First-principles data

compound & system & method & remark & calculated band gap E_g at Γ of the pristine host (no molecule present) [eV] & calculated supercell band gap at Γ with the unreacted molecule nearby [eV] & calculated Γ-point band gap of the cell at the transition state [eV] & calculated zone-center band gap of the reacted supercell [eV] \\
\hline
amorphous silicon oxycarbide with 9% C and no H (modelled as Si42C10O64) & reaction Si-O + H2S → Si-SH + H-O of one molecule with one Si-O bond, at one 1.63 Å bond picked as typical, with the attacked Si bonded to 4 O, and the leaving O to 2 Si at an angle of 134° to the bond & PBE0-D3(BJ) on r2SCAN+rVV10 geometries & the glass is a bond-switching model & 7.16 & 5.85 & 6.25 & 6.24 \\